DFT results

DFT-PBE gives neutral H_i in Ta2NbN3 in Pmc21 (24-atom cell) an electronic density of states near the Fermi level (within about 0.4 eV) of 0.173 states/eV per atom.

DFT-PBEsol gives a neutral Ta vacancy (site 3 of 3) in TiTaAl2 in Amm2 (24-atom cell) an electronic density of states near the Fermi level (within about 0.4 eV) of 0.721 states/eV per atom.

DFT-PBE gives neutral V_N (site 1 of 2) in beta-Nb2N (27-atom cell) an electronic density of states near the Fermi level (within about 0.4 eV) of 0.518 states/eV per atom.

DFT-PBEsol predicts that YS in Immm has an electronic density of states near the Fermi level (within about 0.4 eV) of 0.446 states/eV per atom.

DFT-PBEsol gives Zr2CN in P4/mmm an electronic density of states near the Fermi level (within about 0.4 eV) of 0.240 states/eV per atom.

WC gives NaCu4S2O2 in P3m1 an electronic density of states near the Fermi level (within about 0.4 eV) of 0.341 states/eV per atom.

r2SCAN+rVV10 predicts that beta-Ti3Au in Pm-3n has an electronic density of states near the Fermi level (within about 0.4 eV) of 1.001 states/eV per atom.

DFT (r2SCAN) gives neutral W_Mo in Nb2W2Mo in I4/mmm (25-atom cell) an electronic density of states near the Fermi level (within about 0.4 eV) of 0.510 states/eV per atom.

DFT-PBE predicts that Al8N5P3 in P3m1 has an electronic density of states near the Fermi level (within about 0.4 eV) of 0.054 states/eV per atom.

DFT (r2SCAN) gives C_B (next to 4 As) in InB2PAs2 in P3m1 (1 in 8) an electronic density of states near the Fermi level (within about 0.4 eV) of 0.117 states/eV per atom.

DFT (r2SCAN) predicts that MnSe2 in Pa-3 (remark: not the ground state) has an electronic density of states near the Fermi level (within about 0.4 eV) of 0.536 states/eV per atom, a spin polarization P close to the Fermi level of -7.72 % and a maximum site-projected spin moment of 3.146 Bohr magnetons. Measurements on MnSe2 (cubic, Pa-3) find an ordered moment of 5 μB (for Mn, 4.2 K).

DFT-PBE predicts that neutral O_i in TaNbN in P31m (27-atom cell) has an electronic density of states near the Fermi level (within about 0.4 eV) of 0.427 states/eV per atom.

DFT-PBE predicts that YB4 in P4/mbm has an electronic density of states near the Fermi level (within about 0.4 eV) of 0.106 states/eV per atom.

DFT-PBE gives P_N (next to 1 Hf and 5 Zr) in ordered Hf0.5Zr0.5N in P4/nmm (1 in 16) an electronic density of states near the Fermi level (within about 0.4 eV) of 0.310 states/eV per atom.

DFT (r2SCAN) predicts that B_C (site 1 of 6) in GeSi3C3Sn in Pm (16.7% B) has an electronic density of states near the Fermi level (within about 0.4 eV) of 0.064 states/eV per atom.

DFT (LDA) gives Mn_Ni (site 1 of 2) in CoNi3Si8 in Pmmm (1 in 6) an electronic density of states near the Fermi level (within about 0.4 eV) of 0.284 states/eV per atom.

rSCAN gives neutral V_Si (site 8 of 9) in Si3C in P3m1 (36-atom cell) an electronic density of states near the Fermi level (within about 0.4 eV) of 0.140 states/eV per atom.

DFT (r2SCAN) gives Br_O (next to 2 Ta and 1 W) in TaWO4 in Cmmm (6.25% Br) an electronic density of states near the Fermi level (within about 0.4 eV) of 0.423 states/eV per atom.

DFT-PBEsol gives neutral Sn_i in Ag9Ga2Sn in P-3 (36-atom cell) (remark: doubtful: the cell, or its vacuum, may be too small for this result) an electronic density of states near the Fermi level (within about 0.4 eV) of 0.289 states/eV per atom.

DFT (LDA) predicts that LaYB6C6 in R3m has an electronic density of states near the Fermi level (within about 0.4 eV) of 0.201 states/eV per atom.

DFT (LDA) gives HfSnS2Te2 in P3m1 (under -0.5% of biaxial strain in the (0001) plane) an electronic density of states near the Fermi level (within about 0.4 eV) of 0.328 states/eV per atom.

DFT (LDA) predicts that Ni6CuAg2In3 in P-6m2 has an electronic density of states near the Fermi level (within about 0.4 eV) of 0.724 states/eV per atom.

DFT-PBEsol gives Ti2N in Fddd an electronic density of states near the Fermi level (within about 0.4 eV) of 0.464 states/eV per atom.

DFT (r2SCAN) gives neutral C_i in Ca4In2N in I41/amd (28-atom cell) an electronic density of states near the Fermi level (within about 0.4 eV) of 0.331 states/eV per atom.

DFT (LDA) gives Sb_Ni in NiO in I4/mmm (1 in 16) (remark: not the ground state) an electronic density of states near the Fermi level (within about 0.4 eV) of 1.139 states/eV per atom, a spin polarization P close to the Fermi level of -34.32 %, a total spin magnetic moment of the cell of 13.02 Bohr magnetons and a maximum site-projected spin moment of 1.179 Bohr magnetons.

r2SCAN+D3(BJ)-ATM predicts that Ta3Mo3N4 in P4mm has an electronic density of states near the Fermi level (within about 0.4 eV) of 0.304 states/eV per atom.

DFT-PBEsol predicts that Pt substituting for Rh in B2 AlRh in Pm-3m (6.25% Pt) (remark: doubtful) has an electronic density of states near the Fermi level (within about 0.4 eV) of 0.342 states/eV per atom.

DFT-PBEsol gives neutral V_O (site 3 of 3) in NbTi3O8 in Cmmm (24-atom cell) an electronic density of states near the Fermi level (within about 0.4 eV) of 0.469 states/eV per atom.

DFT-PBEsol predicts that neutral O_i in TaRu3 in Pm-3m (32-atom cell) has an electronic density of states near the Fermi level (within about 0.4 eV) of 0.955 states/eV per atom.

DFT (r2SCAN) predicts that neutral N_i in Ta2Si in I4/mcm (24-atom cell) has an electronic density of states near the Fermi level (within about 0.4 eV) of 0.507 states/eV per atom.

WC predicts that a neutral N interstitial in MnB2 in P6/mmm (24-atom cell) has an electronic density of states near the Fermi level (within about 0.4 eV) of 0.438 states/eV per atom, a spin polarization P close to the Fermi level of -7.25 %, a total spin magnetic moment of the cell of 0.752 Bohr magnetons and a maximum site-projected spin moment of 1.935 Bohr magnetons.

DFT (r2SCAN) gives B_N (next to 3 Hf and 3 Nb) in ordered Hf0.75Zr0.25NbN2 in P-6m2 (1 in 16) an electronic density of states near the Fermi level (within about 0.4 eV) of 0.361 states/eV per atom.